First-principles data

| Crystal | Space group | expt. | Functional | Result |
|---|---|---|---|---|
| gadolinium arsenate | P4/nbm, No. 125 | - | r2SCAN | computed energy gap 4.2 eV |
| calcium hydroxide | P-3m1, No. 164 | density 2240 kg/m³ (hexagonal, 298 K), cohesive energy 2097.9 kJ/mol (298 K, enthalpy of atomisation at 298.15 K) | r2SCAN | ρ 2.29 g cm⁻³; energy above the convex hull of competing phases -43 meV/atom; cohesive energy Ec 4.50 eV atom⁻¹ |
| Ga12In11Ge2P23 | Pm, No. 6 | - | r²SCANh | heat of formation -0.4 eV atom⁻¹ |
| SnInIr(111) surface | F-43m, No. 216 | - | RPBE | hydrogen adsorption energy calculated with the RPBE functional -0.28 eV |
| Pb2Nb5Te2 | Cmmm, No. 65 | - | r²SCAN+rVV10 | elastic shear modulus 32 GPa; Young's modulus E 81 GPa |
| SrLaInS4 | Pmc21 | - | r²SCAN+rVV10 | ρ 4.61 g cm⁻³; energy above the convex hull of competing phases 33 meV/atom; cohesive energy Ec 4.91 eV atom⁻¹ |
| Ga2Co5C | Cmmm, No. 65 | - | r2SCAN | heat of formation 0.1 eV atom⁻¹ |
| SnMg15Te16 | I-43m, No. 217 | - | r2SCAN | compression modulus 36 GPa |
| scandium(III) sulfide | P-1, No. 2 | - | r2SCAN | cell volume per atom 21 Å³ per atom |
| Ga2Ca2SrSi2 | Immm, No. 71 | - | r2SCAN | ρ 3.52 g cm⁻³; energy above the convex hull of competing phases -3 meV/atom; cohesive energy Ec 3.61 eV atom⁻¹; D(EF) 0.23 per eV per atom |
| Mg3Lu2O6 | R3m, No. 160 | - | r2SCAN | compression modulus 127 GPa |
| Ni3Co6MoTi2(0001) surface | R3m, No. 160 | - | RPBE | oxygen adsorption energy calculated with the RPBE functional -0.77 eV |
| ScTi6N9 | R-3 | - | r2SCAN | net magnetic moment μ 0.0 μ_B/atom |
| BiSbClF7 | P-1 | - | HSE06 | computed energy gap 5.0 eV |
| BeSiO3 | Cc, No. 9 | - | r2SCAN | elastic shear modulus 75 GPa; Young's modulus E 180 GPa |
| SnZnTeO6 | Pbcn, No. 60 | - | HSE06 | net magnetic moment μ 0.0 μ_B/atom |
| Pd5Co | Cmmm, No. 65 | - | r2SCAN | elastic shear modulus 65 GPa; Young's modulus E 174 GPa |
| Al6AsP5 | C2 | - | r²SCAN+rVV10 | elastic shear modulus 50 GPa; Young's modulus E 126 GPa |
| Zn9Ir2Ru | P63/mmc, No. 194 | - | r2SCAN | heat of formation -0.2 eV atom⁻¹ |
| In4As3P | P-43m, No. 215 | - | r2SCAN | heat of formation -0.4 eV atom⁻¹ |
| Zr11N12(0001) surface | P-3m1, No. 164 | - | PBEsol | surface formation energy 0.4 J/m2 |
| GaTi4C2 | Pmma, No. 51 | - | r2SCAN | net magnetic moment μ 0.0 μ_B/atom |
| Al6Co2BeO12 | P-3m1, No. 164 | - | r²SCAN+U | largest local moment 2.59 Bohr magnetons; magnetisation μ0M 0.00 T; min(E_non-FM) − EFM -6 meV per magnetic atom |
| BeLaGe(10-12) surface | P63/mmc, No. 194 | - | r2SCAN | r2SCAN-calculated energy of nondissociative adsorption of CH4 -0.19 eV |
| CuSc | Cmcm, No. 63 | - | r2SCAN | Wulff-averaged surface energy 1.43 J/m2; largest {hkl} Wulff area fraction 32 %; degree of flatness of the equilibrium particle shape 1.01; elongation of the Wulff shape 1.17; sphericity (Wulff construction) 0.95; E_form (5 nm NP) -0.041 eV atom⁻¹ |
| KSr5Mn6O18 | P63/mcm | - | r²SCAN, harmonic | lowest optical phonon frequency ω_opt(Γ) in r2SCAN (< 0 if imaginary) 27 cm⁻¹; max. phonon frequency at q = 0 (r2SCAN, without NAC) 715 cm⁻¹; lowest r2SCAN vibrational frequency among modes that double the unit cell (negative for an imaginary mode) 43 cm⁻¹; largest imaginary phonon frequency (r2SCAN, given as negative, 0 if none) 0 cm⁻¹; r²SCAN maximum phonon frequency ω_max 715 cm⁻¹; mean vibrational frequency from the r²SCAN functional 340 cm⁻¹ |
| Fe6Mn2GeAs7 | Pm, No. 6 | - | r2SCAN | ρ 7.43 g cm⁻³; energy above the convex hull of competing phases 64 meV/atom; cohesive energy Ec 3.78 eV atom⁻¹; D(EF) 0.33 per eV per atom |
| W3Ti2N5 | C2/m, No. 12 | - | r2SCAN | compression modulus 315 GPa |
| Hf13ScAs14 | P63, No. 173 | - | r2SCAN | elastic shear modulus 74 GPa; Young's modulus E 186 GPa |
| WSr3N4 | Pmn21, No. 31 | - | G0W0 from r²SCAN | quasi-particle gap from single-shot GW 3.34 eV |
| Al2Ir3Co3(103) surface | P4/mmm, No. 123 | - | r2SCAN | WF 4.8 eV |
| Rh5Co2Mg4P6 | I4/mmm, No. 139 | - | r2SCAN | ρ 6.55 g cm⁻³; energy above the convex hull of competing phases 23 meV/atom; cohesive energy Ec 4.51 eV atom⁻¹; D(EF) 0.28 per eV per atom |